| compound | symmetry | case | functional | calculated smallest direct gap [eV] | lab value |
|---|---|---|---|---|---|
| chalcopyrite AgInS2 | I-42d | - | revPBE | 0.415 | band gap = 1.91 eV (chalcopyrite, 300 K, direct, unpolarised light, photoconductivity) |
| diamond-cubic Ge | Fd-3m | (001) surface, 5.8 Å film, hydrogen-capped | HSEsol | 2.523 | - |
| ordered In0.5Ga0.5P0.5As0.5 | P3m1, No. 156 | (11-20)-oriented surface, 4.1 Å thick film | PBEsol | 1.823 | - |
| α-cesium chloride | - | (110)-oriented surface, 5.8 Å thick film | HSE06@PBE | 5.594 | bulk CsCl (Pm-3m): band gap = 8.4 eV (approximate, exciton absorption not clearly separated, optical absorption) |